DFT results

Task: estimate the PET-MAD-S 1.6 (machine-learned potential) result for the barium copper oxide BaCuO2 [Cmmm] (uniaxially strained by +0.8% along [010]).
Answer: elastic strain energy 0.670 meV atom⁻¹ and uniaxial stress (+ tensile, − compressive) 1.735 GPa

Task: estimate the PET-OMat-S (machine-learned potential) result for keatite (SiO2) [P43212] (uniaxially strained by -4.5% along [110]).
Answer: elastic strain energy 5.815 meV atom⁻¹ and uniaxial stress (+ tensile, − compressive) -2.668 GPa

Task: estimate the DFT (PBEsol) result for the sodium calcium iridium hydride NaCaIrH6 [P4/nmm] (biaxial ε∥ = -0.8%, (001) plane).
Answer: elastic strain energy 0.434 meV atom⁻¹ and half-trace of the in-plane stress tensor (compression negative) -0.777 GPa

Q: What does PET-OMat-S (machine-learned potential) give for RbFeCl3 [Pm-3m] (-0.75% uniaxial strain along [001])?
A: The elastic strain energy is 0.131 meV atom⁻¹ and the uniaxial stress (+ tensile, − compressive) is -0.231 GPa.

Task: estimate the DFT (PBEsol) result for Hg2GeTe4 [I-4] (-3% biaxial strain in the (100) plane, other dimensions held).
Answer: elastic strain energy 14.09 meV atom⁻¹ and half-trace of the in-plane stress tensor (compression negative) -2.525 GPa

Q: What does PET-OMat-S (machine-learned potential) give for the barium fluoride BaF2 [P4/nmm] (uniaxially strained by -0.5% along [110])?
A: The elastic strain energy is 0.048 meV atom⁻¹ and the uniaxial stress (+ tensile, − compressive) is -0.157 GPa.

Q: What does DFT (r2SCAN) give for NaAgZnSnS4 [I-4] (biaxial ε∥ = +2%, (100) plane)?
A: The elastic strain energy is 2.546 meV atom⁻¹ and the half-trace of the in-plane stress tensor (compression negative) is 0.838 GPa.

Task: estimate the r2SCAN+rVV10 result for Mg2CdGeS4 [Cm] (+3% biaxial strain in the (001) plane, other dimensions held).
Answer: elastic strain energy 17.32 meV atom⁻¹ and half-trace of the in-plane stress tensor (compression negative) 4.607 GPa

Task: estimate the SevenNet-0 (machine-learned potential) result for SbInF6 [R-3] (biaxial ε∥ = -2.25%, (0001) plane) (remark: doubtful: it relaxed to a cell whose proportions differ from the given one's by over 8%).
Answer: elastic strain energy 0.569 meV atom⁻¹ and half-trace of the in-plane stress tensor (compression negative) -0.196 GPa

Task: estimate the GFN1-xTB (tight binding) result for the titanium oxide Ti6O [P-31c] (biaxial ε∥ = +1.2%, (10-10) plane).
Answer: elastic strain energy 3.992 meV atom⁻¹ and half-trace of the in-plane stress tensor (compression negative) 2.900 GPa

Task: estimate the r2SCAN+D3(BJ) result for thortveitite-type In2Ge2O7 [C2/m] (+3% shear strain between [001] and [010]).
Answer: elastic strain energy 2.359 meV atom⁻¹ and σ_shear 1.948 GPa

Task: estimate the PET-MAD-S 1.6 (machine-learned potential) result for Ir2Rh3Ag intermetallic [P3m1] ([0001] axis strained by +1.5%, remaining dimensions unchanged).
Answer: elastic strain energy 3.761 meV atom⁻¹ and uniaxial stress (+ tensile, − compressive) 5.456 GPa

Task: estimate the DFT (PBEsol) result for B1 CdS (under biaxial strain of -4.5% in the (110) plane, other dimensions fixed).
Answer: elastic strain energy 55.20 meV atom⁻¹ and half-trace of the in-plane stress tensor (compression negative) -11.03 GPa

Q: What does DFT (r2SCAN) give for LaAsO4 [I41/amd] (biaxial ε∥ = -3%, (001) plane) (remark: doubtful: two programs disagree under PBEsol)?
A: The elastic strain energy is 18.16 meV atom⁻¹.

Q: What does PET-OMAD-S (machine-learned potential) give for In4Al2P5As [P3m1] (+1.6% biaxial strain in the (0001) plane)?
A: The elastic strain energy is 5.159 meV atom⁻¹ and the half-trace of the in-plane stress tensor (compression negative) is 2.114 GPa.

Task: estimate the PET-OMAD-S+D3(BJ) (machine-learned potential) result for Hf2SnSSe5 [P3m1] (under biaxial strain of +2% in the (0001) plane, other dimensions fixed).
Answer: elastic strain energy 7.928 meV atom⁻¹ and half-trace of the in-plane stress tensor (compression negative) 2.683 GPa

Q: What does DFT (PBEsol) give for Pb3Ge5Se2Te6 [Cm] (uniaxially strained by +1% along [100])?
A: The elastic strain energy is 0.325 meV atom⁻¹ and the uniaxial stress (+ tensile, − compressive) is 0.394 GPa.

Task: estimate the GFN1-xTB (tight binding) result for PtNi3Si4 [Cmc21] (+1.5% shear strain between [100] and [010]) (remark: doubtful: it relaxed to a cell whose proportions differ from the given one's by over 8%).
Answer: elastic strain energy 0.201 meV atom⁻¹ and σ_shear 0.317 GPa

Q: What does DFT (PBEsol) give for Ba6Sr5CaMg4 intermetallic [C2/m] (biaxial ε∥ = +2%, (010) plane) (remark: doubtful)?
A: The elastic strain energy is 2.212 meV atom⁻¹.

Task: estimate the MACE-MPA-0 (machine-learned potential) result for the strontium calcium oxide Sr5CaO6 [C2/m] (biaxial ε∥ = -1%, (010) plane).
Answer: elastic strain energy 1.995 meV atom⁻¹ and half-trace of the in-plane stress tensor (compression negative) -1.911 GPa

Q: What does PET-OMAD-S (machine-learned potential) give for WC-type ZrTe (uniaxially strained by -2.4% along [11-20])?
A: The elastic strain energy is 4.889 meV atom⁻¹ and the uniaxial stress (+ tensile, − compressive) is -2.846 GPa.

Q: What does DFT (PBEsol) give for the nickel germanide NiGe [P213] (uniaxially strained by +2% along [111])?
A: The elastic strain energy is 1.971 meV atom⁻¹ and the uniaxial stress (+ tensile, − compressive) is 2.362 GPa.

Task: estimate the CHGNet 0.3.0 (machine-learned potential) result for Ti2CN [C2/m] (uniaxially strained by +1.5% along [100]).
Answer: elastic strain energy 1.525 meV atom⁻¹ and uniaxial stress (+ tensile, − compressive) 3.287 GPa

Q: What does SevenNet-l3i5 (machine-learned potential) give for MnAl [Pm-3m] (+1.6% biaxial strain in the (001) plane)?
A: The elastic strain energy is 1.144 meV atom⁻¹ and the half-trace of the in-plane stress tensor (compression negative) is 0.930 GPa.